Formula & Symmetry & Case & observed & Method & Calculated bandgap [eV] \\
\hline
PbCd2F6 & I4/mmm & +3% biaxial strain in the (001) plane, other dimensions held & - & DFT (PBEsol) & 2.3 \\
WMo3S8 & Imm2, #44 & biaxial ε∥ = -1.2%, (010) plane & - & DFT (LDA) & 0.8 \\
CsCdIBr2 & P4/mmm, #123 & in the CsPbIBr2 lattice & - & DFT (r2SCAN) & 0.4 \\
BaLuO2I & Cmcm & - & - & DFT (PBE) & 2.8 \\
K2NiF4-type Ca2GeO4 & - & pressure: 15 GPa & - & HSE03 & 5.8 \\
MgGaAlSe4 & I-4 & at 1 GPa & - & hybrid DFT (HSE06) & 3.4 \\
h-BN & P63/mmc & +1.5% uniaxial strain along [1-100] & unstrained BN (hexagonal, P63/mmc): band gap = 6.5 eV (approximate value) & HSE06@PBE & 4.7 \\
KLaPdO3 & C2/m & - & - & DFT (PBE) & 0.3 \\
AgIn & P3m1, #156 & -0.8% strain applied along the [0001] axis & - & revPBE & 0.0 \\
NaHgAs & P4/nmm, #129 & - & - & PBE+D3(BJ) & 0.0 \\
hexagonal Ge2Bi2Te5 & P-3m1, #164 & - & - & revTPSS & 0.7 \\
PbGeNAs & P3m1, #156 & in the PbTiNAs lattice & - & DFT (PBE) & 0.0 \\
Ba2SbNbTe6 & P-3m1, #164 & - & - & hybrid DFT (HSE06) & 0.0 \\
Cu2F3 & R-3c, #167 & in the Ag2F3 lattice & - & DFT (r2SCAN) & 0.0 \\
In2GaS4 & P3m1, #156 & - & - & PBE+D3(BJ) & 0.0 \\
PbTeO3 & P2_1/m, #11 & +2% strain applied along the [010] axis & - & DFT (PBEsol) & 2.0 \\
GeSiO4 & Cmmm, #65 & (001)-plane biaxial strain: +2%, cell clamped out of plane & - & HSE06@PBE & 4.6 \\
Sn2GeSi & Pmm2, #25 & biaxial ε∥ = -2%, (001) plane & - & DFT (LDA) & 0.0 \\
Sn3PbO4 & Cm & - & - & rev-vdW-DF2 & 1.4 \\
InAlPAs & Pmm2, #25 & biaxial ε∥ = +1.5%, (001) plane & - & r2SCAN+D4 & 1.6 \\
fluorite-type SnO2 & Fm-3m, #225 & pressure: 3 GPa & SnO2 (P42/mnm): band gap = 3.7 eV (n-type) & DFT (PBE) & 0.0 \\
Rb4Cl3Br & Pmmm & - & - & WC & 4.7 \\
cubic SrF2 & - & biaxial ε∥ = -1.2%, (110) plane & - & GW (G₀W₀@PBE) & 10.3 \\
Sn2PbSi & P-4m2, #115 & - & - & TPSS & 0.0 \\